First-principles data

## InGaZnO4 (amorphous, quench rate = 270 K/ps), Ga atom (neighbours O at 1.82, 1.84 and 1.88 Å; nearest metal Zn at 3.00 Å; 1.6 Å from the defect) with the most spin in its sphere at an O vacancy (charge +1; the missing O was bonded to 1 Ga and 2 Zn; nearest metals Ga at 1.6 Å, Zn at 2.0 Å, Zn at 2.4 Å, Ga at 2.7 Å and Ga at 2.7 Å)
HSE06 on r²SCAN geometries results
remark: not checked against measurements; a learned potential made the glass; this method's Ga and In couplings were 30 to 70% too small in two measured radicals; the isotropic part lacks core polarization; this form is never the stable one in HSE06
⁶⁹Ga isotropic hyperfine coupling constant: 1991 MHz
smallest-magnitude principal component of the ⁶⁹Ga HFC tensor: 1920 MHz
intermediate-magnitude principal component of the gallium-69 hyperfine interaction: 1922 MHz
⁶⁹Ga hyperfine principal value (largest in magnitude): 2131 MHz

## hydroxylated α-cristobalite SiO2(101) with 4.9 single silanols per nm², etch step (*O)3Si(OH) + HF(g) + HF(g) → (*O)2SiF(OH) + *OH + HF(g) (HF breaking the Si-O back bond, with a second HF as the proton's relay), simulation cell with a 1.63 nm² cross-section parallel to the surface
HSE06-D3(BJ)//r²SCAN+rVV10 results
remark: not checked against measurements
joint adsorption energy of both molecules prior to reaction, with negative values for bound states: -1.28 eV
ΔEr from isolated reactants to desorbed products: 0.07 eV
minimum ΔE_rxn over the sites sampled (separated reactants → separated products): -0.34 eV
reaction energy with products still adsorbed, relative to the separated reactants: -0.49 eV